Calculated properties

In₂GeS (I4̄2d), n-type conduction; HSE06+SOC; Seebeck coefficient at 600 K (doping 1e+18 per cm³): -233 μV/K; Seebeck coefficient at 600 K (doping 1e+19 per cm³): -90 μV/K
ScPSe2S2 (P-1), holes; HSE06+SOC; Seebeck coefficient at 600 K (doping 1e+18 per cm³): 715 μV/K; Seebeck coefficient at 600 K (doping 1e+19 per cm³): 517 μV/K; Seebeck coefficient at 600 K (doping 1e+20 per cm³): 320 μV/K; Seebeck coefficient at 600 K (doping 1e+21 per cm³): 134 μV/K
AgZn2F5 (Cmcm), holes; HSE06+SOC; Seebeck coefficient at 600 K (doping 1e+18 per cm³): 808 μV/K; Seebeck coefficient at 600 K (doping 1e+19 per cm³): 609 μV/K; Seebeck coefficient at 600 K (doping 1e+20 per cm³): 410 μV/K; Seebeck coefficient at 600 K (doping 1e+21 per cm³): 209 μV/K
Na₃NpO₆H₂ (Fdd2), n-type conduction; HSE06+SOC (remark: The electrons are so heavy that they may hop rather than move in bands, which the calculation assumes); Seebeck coefficient at 600 K (doping 1e+18 per cm³): -815 μV/K; Seebeck coefficient at 600 K (doping 1e+19 per cm³): -617 μV/K; Seebeck coefficient at 600 K (doping 1e+20 per cm³): -418 μV/K; Seebeck coefficient at 600 K (doping 1e+21 per cm³): -213 μV/K
AlBaSiH (P3m1), n-type conduction; r2SCAN+SOC (remark: The undoped crystal's own electrons and holes change the coefficient by 10 μV/K or more up to 10¹⁸ per cm³ at 900 K, and the second set's often at heavier doping and lower temperature too. Those values hang on the gap, and on giving electrons and holes the same relaxation time. r2SCAN usually makes a gap too narrow. HSE06 gives these bands a gap of 1.18 eV); Seebeck coefficient at 600 K (doping 1e+18 per cm³): -628 μV/K; Seebeck coefficient at 600 K (doping 1e+19 per cm³): -430 μV/K; Seebeck coefficient at 600 K (doping 1e+20 per cm³): -235 μV/K; Seebeck coefficient at 600 K (doping 1e+21 per cm³): -73 μV/K
antiperovskite AlDy₃C, n-type conduction; hybrid DFT (HSE06); Seebeck coefficient at 600 K (doping 1e+18 per cm³): -27 μV/K; Seebeck coefficient at 600 K (doping 1e+19 per cm³): -29 μV/K; Seebeck coefficient at 600 K (doping 1e+20 per cm³): -44 μV/K; Seebeck coefficient at 600 K (doping 1e+21 per cm³): -56 μV/K
AgTeO₃ (P2₁/m), n-type conduction; HSE06+SOC; Seebeck coefficient at 600 K (doping 1e+18 per cm³): -627 μV/K; Seebeck coefficient at 600 K (doping 1e+19 per cm³): -429 μV/K; Seebeck coefficient at 600 K (doping 1e+20 per cm³): -234 μV/K; Seebeck coefficient at 600 K (doping 1e+21 per cm³): -71 μV/K
Sr3MgPtO6 (R-3c), electrons; r2SCAN+SOC (remark: The electrons are so heavy that they may hop rather than move in bands, which the calculation assumes); Seebeck coefficient at 600 K (doping 1e+18 per cm³): -861 μV/K; Seebeck coefficient at 600 K (doping 1e+19 per cm³): -663 μV/K; Seebeck coefficient at 600 K (doping 1e+20 per cm³): -465 μV/K; Seebeck coefficient at 600 K (doping 1e+21 per cm³): -267 μV/K
CsClO3 (R3m), electrons; HSE06+SOC; Seebeck coefficient at 600 K (doping 1e+18 per cm³): -692 μV/K; Seebeck coefficient at 600 K (doping 1e+19 per cm³): -494 μV/K; Seebeck coefficient at 600 K (doping 1e+20 per cm³): -300 μV/K; Seebeck coefficient at 600 K (doping 1e+21 per cm³): -132 μV/K
Nb₆SrO₁₆ (Amm2), p-type carriers; HSE06+SOC; Seebeck coefficient at 600 K (doping 1e+18 per cm³): 718 μV/K; Seebeck coefficient at 600 K (doping 1e+19 per cm³): 519 μV/K; Seebeck coefficient at 600 K (doping 1e+20 per cm³): 321 μV/K; Seebeck coefficient at 600 K (doping 1e+21 per cm³): 135 μV/K
TaScLa₂O₇ (Imma), n-type conduction; r2SCAN+SOC; Seebeck coefficient at 600 K (doping 1e+18 per cm³): -701 μV/K; Seebeck coefficient at 600 K (doping 1e+19 per cm³): -502 μV/K; Seebeck coefficient at 600 K (doping 1e+20 per cm³): -305 μV/K; Seebeck coefficient at 600 K (doping 1e+21 per cm³): -113 μV/K
α-RbN₃ (I4/mcm), n-type conduction; r2SCAN+SOC; Seebeck coefficient at 600 K (doping 1e+18 per cm³): -642 μV/K; Seebeck coefficient at 600 K (doping 1e+19 per cm³): -444 μV/K; Seebeck coefficient at 600 K (doping 1e+20 per cm³): -256 μV/K; Seebeck coefficient at 600 K (doping 1e+21 per cm³): -118 μV/K
ZnMgTe₂ (P4̄m2), p-type carriers; r2SCAN+SOC; Seebeck coefficient at 600 K (doping 1e+18 per cm³): 600 μV/K; Seebeck coefficient at 600 K (doping 1e+19 per cm³): 403 μV/K; Seebeck coefficient at 600 K (doping 1e+20 per cm³): 214 μV/K; Seebeck coefficient at 600 K (doping 1e+21 per cm³): 78 μV/K
Ga2TiO5 (Cmcm), electrons; HSE06+SOC; Seebeck coefficient at 600 K (doping 1e+18 per cm³): -654 μV/K; Seebeck coefficient at 600 K (doping 1e+19 per cm³): -457 μV/K; Seebeck coefficient at 600 K (doping 1e+20 per cm³): -266 μV/K; Seebeck coefficient at 600 K (doping 1e+21 per cm³): -123 μV/K
SnCuDy (P6₃/mmc), n-type conduction; r2SCAN+SOC (remark: The undoped crystal's own electrons and holes change the coefficient by 10 μV/K or more up to 10²¹ per cm³ at 300 K, up to 10²¹ at 600 K and up to 10²¹ at 900 K, and the second set's often at heavier doping and lower temperature too. Those values hang on the overlap, and on giving electrons and holes the same relaxation time. r2SCAN can close a real gap. In the DFT code and without spin-orbit coupling, HSE06 gives these bands no gap); Seebeck coefficient at 600 K (doping 1e+18 per cm³): -7 μV/K; Seebeck coefficient at 600 K (doping 1e+19 per cm³): -7 μV/K; Seebeck coefficient at 600 K (doping 1e+20 per cm³): -7 μV/K; Seebeck coefficient at 600 K (doping 1e+21 per cm³): -8 μV/K
half-Heusler GaPtTa, p-type carriers; r2SCAN+SOC (remark: The undoped crystal's own electrons and holes change the coefficient by 10 μV/K or more up to 10¹⁸ per cm³ at 900 K, and the second set's often at heavier doping and lower temperature too. Those values hang on the gap, and on giving electrons and holes the same relaxation time. HSE06 gives these bands a gap of 1.49 eV); Seebeck coefficient at 600 K (doping 1e+18 per cm³): 666 μV/K; Seebeck coefficient at 600 K (doping 1e+19 per cm³): 469 μV/K; Seebeck coefficient at 600 K (doping 1e+20 per cm³): 277 μV/K; Seebeck coefficient at 600 K (doping 1e+21 per cm³): 127 μV/K